DFT results

Formula & System & Method & Remark & Result \\
\hline
amorphous InGaZnO4 (cooled at 270 K/ps) & O atom (bonded to 1 In, 1 Ga and 1 Zn at 1.88 to 2.11 Å), defect-free, quenched sample 7 & HSE06 on r2SCAN geometries & such values missed their lab check; a learned potential made the glass & ¹⁷O C_Q 5.95 MHz \\
In-Ga-Zn oxide (amorphous, 5:1:3 metal atomic ratio) & O atom (bonded to 2 In and 1 Zn at 1.99 to 2.09 Å), defect-free, quenched sample 1 & r2SCAN meta-GGA & such values missed their lab check; a learned potential made the glass & ¹⁷O C_Q 4.25 MHz; asymmetry parameter η of the electric field gradient tensor 0.68 \\
amorphous In-Ga-Zn oxide (In:Ga:Zn = 1:1:2) & O atom (bonded to 1 In and 3 Zn; 2.40 Å from the defect) at interstitial H (charge -1; as a hydroxyl; nearest metals Zn at 2.3 Å, Zn at 2.5 Å, Zn at 2.6 Å, In at 2.9 Å and Zn at 2.9 Å) & HSE06 on r2SCAN geometries & such values missed their lab check; a learned potential made the glass; it may ionize in a larger cell; metals trap two of the electrons, and in HSE06 such forms are almost never as stable as charge +1; includes a lasting rearrangement of the glass & ¹⁷O C_Q 1.55 MHz \\
In-Ga-Zn oxide (amorphous, 1:1:4 metal atomic ratio) & O atom (bonded to 4 Zn; 3.61 Å from the defect) (the lower in coupling of 2 such) at interstitial H (charge +1; as a hydroxyl; nearest metals Zn at 2.3 Å, Zn at 2.4 Å, Zn at 2.4 Å, Zn at 2.6 Å and Zn at 2.7 Å) & LAK on r2SCAN geometries & such values missed their lab check; a learned potential made the glass; includes a lasting rearrangement of the glass & ¹⁷O C_Q -1.07 MHz \\
In-Ga-Zn oxide (amorphous, 2:3:1 metal atomic ratio) & O atom (bonded to 3 Ga and 1 Zn; 3.54 Å from the defect) at an O vacancy holding one H (charge +1; as H on metal; the missing O was bonded to 1 In and 2 Ga; nearest metals Ga at 1.7 Å, In at 2.0 Å, Ga at 2.8 Å, Ga at 2.9 Å and Ga at 3.3 Å) & HSE06 on r2SCAN geometries & such values missed their lab check; a learned potential made the glass & ¹⁷O C_Q -1.75 MHz \\
In-Ga-Zn oxide (amorphous, 5:1:6 metal atomic ratio) & O atom (bonded to 1 In and 3 Zn at 2.00 to 2.10 Å), defect-free, quenched sample 1 & HSE06 on r2SCAN geometries & such values missed their lab check; a learned potential made the glass & ¹⁷O C_Q 2.84 MHz \\
In-Ga-Zn oxide (amorphous, 2:1:3 metal atomic ratio) & O atom (bonded to 1 In, 1 Ga and 1 Zn; 3.19 Å from the defect) at an O vacancy (charge +2; the missing O was bonded to 2 In, 1 Ga and 1 Zn; nearest metals In at 2.2 Å, Ga at 2.3 Å, In at 2.3 Å, Zn at 2.9 Å and Zn at 3.4 Å) & HSE06 on r2SCAN geometries & such values missed their lab check; a learned potential made the glass; includes a lasting rearrangement of the glass & ¹⁷O C_Q 3.85 MHz \\
In-Ga-Zn oxide (amorphous, 3:1:1 metal atomic ratio) & O atom (bonded to 4 In at 2.16 to 2.29 Å), defect-free, quenched sample 4 & LAK on r2SCAN geometries & such values missed their lab check; a learned potential made the glass & ¹⁷O C_Q 1.78 MHz \\
In-Ga-Zn oxide (amorphous, 1:4:1 metal atomic ratio) & O atom (bonded to 2 Ga and 1 Zn at 1.82 to 2.01 Å), defect-free, quenched sample 2 & r2SCAN with semicore states & such values missed their lab check; a learned potential made the glass & ¹⁷O C_Q 4.93 MHz \\
amorphous In-Zn oxide (In:Zn = 1:1) & O atom (bonded to 4 Zn; 3.66 Å from the defect) at interstitial H (charge -1; as a hydroxyl; nearest metals Zn at 2.4 Å, Zn at 2.6 Å, Zn at 2.7 Å, Zn at 2.7 Å and Zn at 2.9 Å) & r2SCAN meta-GGA & such values missed their lab check; a learned potential made the glass; it may ionize in a larger cell; metals trap two of the electrons, and in HSE06 such forms are almost never as stable as charge +1; includes a lasting rearrangement of the glass & ¹⁷O C_Q -1.66 MHz; asymmetry parameter η of the electric field gradient tensor 0.58 \\
am-Ga$_{2}$O$_{3}$ & O atom (neighbours Ga at 1.87 Å (which has 4 O), Ga at 1.88 Å (5 O), Ga at 1.89 Å (4 O); 2.4 Å from the defect) at an O vacancy (charge 0; the missing O was bonded to 4 Ga; nearest metals Ga at 1.5 Å, Ga at 1.8 Å, Ga at 2.3 Å, Ga at 2.3 Å and Ga at 3.4 Å) & HSE06 on r2SCAN geometries & such values missed their lab check; a learned potential made the glass & ¹⁷O C_Q 7.45 MHz; asymmetry parameter η of the electric field gradient tensor 0.12 \\
In-Ga-Zn oxide (amorphous, 4:2:3 metal atomic ratio) & O atom (bonded to 1 In, 1 Ga and 1 Zn at 1.84 to 2.10 Å), defect-free, quenched sample 4 & LAK on r2SCAN geometries & such values missed their lab check; a learned potential made the glass & ¹⁷O C_Q 4.30 MHz \\
amorphous In-Ga-Zn oxide (In:Ga:Zn = 10:1:1) & O atom (bonded to 4 In at 2.13 to 2.24 Å), defect-free, quenched sample 4 & LAK on r2SCAN geometries & such values missed their lab check; a learned potential made the glass & ¹⁷O C_Q -0.87 MHz \\
amorphous Ga-Zn oxide (Ga:Zn = 1:1) & O atom (bonded to 3 Ga; to 3 Ga and 1 Zn without the defect; 3.89 Å from the defect) at an O vacancy (charge +2; the missing O was bonded to 1 Ga and 3 Zn; nearest metals Ga at 2.1 Å, Zn at 2.2 Å, Zn at 2.2 Å, Zn at 2.2 Å and Ga at 3.0 Å) & HSE06 on r2SCAN geometries & such values missed their lab check; a learned potential made the glass; includes a lasting rearrangement of the glass & ¹⁷O C_Q 4.42 MHz \\
amorphous In-Ga oxide (In:Ga = 1:2) & O atom (bonded to 1 In and 2 Ga; 3.88 Å from the defect) at an O vacancy (charge +2; the missing O was bonded to 2 In and 1 Ga; nearest metals Ga at 2.1 Å, In at 2.4 Å, In at 2.7 Å, Ga at 3.0 Å and Ga at 3.4 Å) & r2SCAN meta-GGA & such values missed their lab check; a learned potential made the glass & ¹⁷O C_Q -5.81 MHz; asymmetry parameter η of the electric field gradient tensor 0.82 \\
amorphous indium-zinc oxide (1:3 In:Zn) & O atom (bonded to 3 In; to 4 In without the defect; 2.80 Å from the defect) at an O vacancy (charge +2; the missing O was bonded to 4 In; nearest metals In at 2.2 Å, In at 2.5 Å, In at 2.6 Å, In at 2.6 Å and Zn at 2.9 Å) & LAK on r2SCAN geometries & such values missed their lab check; a learned potential made the glass & ¹⁷O C_Q -3.19 MHz \\
amorphous In-Ga-Zn oxide (In:Ga:Zn = 2:1:1) & O atom (bonded to 1 In, 2 Ga and 1 Zn; 2.53 Å from the defect) at interstitial H (charge -1; as a hydroxyl; nearest metals Zn at 2.5 Å, Zn at 2.6 Å, In at 2.6 Å, In at 2.8 Å and Ga at 2.8 Å) & HSE06 on r2SCAN geometries & such values missed their lab check; a learned potential made the glass; metals trap two of the electrons, and in HSE06 such forms are almost never as stable as charge +1; includes a lasting rearrangement of the glass; the sign means little, as η is near 1 & ¹⁷O C_Q 3.80 MHz \\
In-Ga-Zn oxide (amorphous, 1:3:2 metal atomic ratio) & O atom (bonded to 2 Ga and 1 Zn; 3.51 Å from the defect) at interstitial H (charge +1; as a hydroxyl; nearest metals Ga at 2.4 Å, Zn at 2.5 Å, Ga at 2.9 Å, In at 3.0 Å and In at 3.0 Å) & HSE06 on r2SCAN geometries & such values missed their lab check; a learned potential made the glass & ¹⁷O C_Q 5.62 MHz \\
In-Ga-Zn oxide (amorphous, 3:2:1 metal atomic ratio) & O atom (bonded to 1 In and 2 Ga; to 2 Ga without the defect; 2.56 Å from the defect) at interstitial H (charge -1; as H on metal; nearest metals In at 1.7 Å, Zn at 2.8 Å, In at 3.1 Å, Ga at 3.2 Å and Ga at 3.2 Å) & HSE06 on r2SCAN geometries & such values missed their lab check; a learned potential made the glass; usually not the lowest form at this charge & ¹⁷O C_Q 5.68 MHz \\
In-Ga-Zn oxide (amorphous, 2:2:1 metal atomic ratio) & O atom (bonded to 2 In and 1 Ga; 2.74 Å from the defect) at interstitial H (charge +1; as a hydroxyl; nearest metals Ga at 2.3 Å, Ga at 2.3 Å, Zn at 2.4 Å, Zn at 2.5 Å and In at 2.6 Å) & r2SCAN meta-GGA & such values missed their lab check; a learned potential made the glass; includes a lasting rearrangement of the glass & ¹⁷O C_Q 4.63 MHz; asymmetry parameter η of the electric field gradient tensor 0.16 \\
amorphous gallium-zinc oxide (1:5 Ga:Zn) & O atom (bonded to 2 Ga and 1 Zn; 2.74 Å from the defect) at an O vacancy (charge 0; the missing O was bonded to 1 Ga and 2 Zn; nearest metals Ga at 1.6 Å, Zn at 1.6 Å, Zn at 1.7 Å, Zn at 3.2 Å and Ga at 3.3 Å) & r2SCAN meta-GGA & such values missed their lab check; a learned potential made the glass & ¹⁷O C_Q 5.58 MHz; asymmetry parameter η of the electric field gradient tensor 0.70 \\
amorphous indium-zinc oxide (1:5 In:Zn) & O atom (bonded to 1 In and 3 Zn; 3.46 Å from the defect) at interstitial H (charge +1; as a hydroxyl; nearest metals Zn at 2.5 Å, Zn at 2.5 Å, Zn at 2.6 Å, Zn at 2.7 Å and Zn at 2.8 Å) & r2SCAN meta-GGA & such values missed their lab check; a learned potential made the glass; includes a lasting rearrangement of the glass & ¹⁷O C_Q 4.18 MHz; asymmetry parameter η of the electric field gradient tensor 0.55 \\
amorphous indium-zinc oxide (2:1 In:Zn) & O atom (bonded to 4 In at 2.14 to 2.22 Å), defect-free, quenched sample 1 & r2SCAN meta-GGA & such values missed their lab check; a learned potential made the glass & ¹⁷O C_Q 2.53 MHz; asymmetry parameter η of the electric field gradient tensor 0.38 \\
amorphous gallium-zinc oxide (5:1 Ga:Zn) & O atom (bonded to 2 Ga; 3.18 Å from the defect) at an O vacancy holding two H (charge 0; as two H on metals; the missing O was bonded to 3 Ga; nearest metals Ga at 1.6 Å, Ga at 2.0 Å, Ga at 2.1 Å, Ga at 3.5 Å and Ga at 3.5 Å) & HSE06 on r2SCAN geometries & such values missed their lab check; a learned potential made the glass; the sign means little, as η is near 1 & ¹⁷O C_Q -5.12 MHz \\